Calculated properties

1. vacancy-ordered double perovskite Cs2SnCl6 (Fm-3m): r²SCAN+rVV10 density 3.65 g/cm³, energy above competing phases -95 meV/atom, cohesive energy 3.32 eV/atom
2. Zr2N2Se (P-3m1, #164): r2SCAN density 6.26 g/cm³, energy above competing phases 13 meV/atom, cohesive energy 6.58 eV/atom
3. TbAsS (Pnma, #62): r2SCAN density 7.03 g/cm³, energy above competing phases -73 meV/atom, states at Fermi level 0.00 per eV per atom
4. 1T-HfTe2 (P-3m1): r²SCAN+D4 density 7.62 g/cm³, energy above competing phases -133 meV/atom, states at Fermi level 0.10 per eV per atom
5. ZnIrF6 (R-3, #148): r2SCAN density 6.20 g/cm³, energy above competing phases -54 meV/atom, cohesive energy 3.75 eV/atom
6. Hf2Si (I4/mcm, #140): r2SCAN density 11.51 g/cm³, energy above competing phases -75 meV/atom, cohesive energy 6.59 eV/atom, states at Fermi level 0.38 per eV per atom; vs experimental value: density 11.685 g/cm³ (X-ray)
7. DyCo4B4 (P42/nmc, #137): r2SCAN density 8.51 g/cm³, energy above competing phases 11 meV/atom, states at Fermi level 0.35 per eV per atom
8. Na2HfCl6 (R-3): r²SCAN+rVV10 density 3.18 g/cm³, energy above competing phases 8 meV/atom, cohesive energy 4.06 eV/atom
9. CsMgH3 (R-3m, #166): r2SCAN density 3.20 g/cm³, energy above competing phases -1 meV/atom, cohesive energy 2.21 eV/atom
10. Ba13Pd2Pt5 (C2/m, #12): r²SCAN+rVV10 density 5.73 g/cm³, energy above competing phases 14 meV/atom, cohesive energy 4.03 eV/atom, states at Fermi level 0.48 per eV per atom
11. Li5SiN3 (C2221): r2SCAN density 2.26 g/cm³, energy above competing phases 36 meV/atom, cohesive energy 3.85 eV/atom; vs experimental value: Li5SiN3 (cubic, Ia-3): density 2.21 g/cm³ (X-ray)
12. 3C-SiC (F-43m, #216): r²SCAN+rVV10 density 3.23 g/cm³, energy above competing phases -324 meV/atom, cohesive energy 6.59 eV/atom; vs experimental value: density 3.21 g/cm³ (3C), cohesive energy 1227 kJ/mol (β, 0 K, from formation enthalpies)
13. AuInCl6 (C2, #5): r²SCAN+rVV10 density 4.17 g/cm³, energy above competing phases 34 meV/atom, cohesive energy 2.71 eV/atom
14. SrTiO3 (Cmcm): r²SCAN+rVV10 density 4.98 g/cm³, energy above competing phases 82 meV/atom, cohesive energy 6.53 eV/atom; vs experimental value: SrTiO3 (Pm-3m): density 5.12 g/cm³ (293 K)
15. BaCuSi (P213, #198): r2SCAN density 5.25 g/cm³, energy above competing phases 23 meV/atom, cohesive energy 3.88 eV/atom, states at Fermi level 0.45 per eV per atom
16. rock-salt WC: r²SCAN+rVV10 density 15.73 g/cm³, energy above competing phases 495 meV/atom, cohesive energy 7.76 eV/atom, states at Fermi level 0.49 per eV per atom; vs experimental value: WC (P-6m2): cohesive energy 376 kcal/mol; WC (hexagonal, P-6m2): density 15.5 g/cm³
17. LiGaI2 (P21/m, #11): r²SCAN+rVV10 density 3.80 g/cm³, energy above competing phases 67 meV/atom, cohesive energy 2.71 eV/atom
18. ordered In0.5Al0.5SbO4 (C2/c, #15): r2SCAN density 6.49 g/cm³, energy above competing phases 23 meV/atom, cohesive energy 4.81 eV/atom
19. CaLu2O4 (Fd-3m, #227): r2SCAN density 7.20 g/cm³, energy above competing phases 36 meV/atom, cohesive energy 6.80 eV/atom; vs experimental value: CaLu2O4 (CaFe2O4 type, Pnma): density 8.09 g/cm³ (single crystal, X-ray diffraction)
20. LaNi4Cd (Cmmm, #65): r2SCAN density 8.58 g/cm³, energy above competing phases 52 meV/atom, cohesive energy 4.13 eV/atom, states at Fermi level 0.76 per eV per atom
21. Mg3NF3 (Pm-3m): r2SCAN density 3.19 g/cm³, energy above competing phases -15 meV/atom; vs experimental value: density 3.18 g/cm³ (cubic, X-ray density, powder X-ray diffraction)
22. PtPb (P63/mmc, #194): r²SCAN+rVV10 density 15.22 g/cm³, energy above competing phases -67 meV/atom, cohesive energy 4.90 eV/atom, states at Fermi level 0.45 per eV per atom
23. ErNi2Sn (Fm-3m, #225): r2SCAN density 10.30 g/cm³, energy above competing phases 61 meV/atom, states at Fermi level 0.66 per eV per atom
24. CaThGe3 (Immm, #71): r2SCAN density 6.82 g/cm³, energy above competing phases 7 meV/atom, cohesive energy 4.63 eV/atom, states at Fermi level 0.19 per eV per atom